Hf$_{3}$SnO$_{8}$ (I$\bar{4}$2m) by HSEsol (remark: doubtful: it includes the strain energy of another functional's geometry) => mixing enthalpy with respect to P42/nmc HfO$_{2}$ and P42/nmc SnO$_{2}$ -13.13 meV atom⁻¹
HfSnO$_{4}$ (I4$_{1}$/a) by PBEsol (remark: doubtful: it includes the strain energy of another functional's geometry) => mixing enthalpy with respect to P42/nmc HfO$_{2}$ and P42/nmc SnO$_{2}$ -17.54 meV atom⁻¹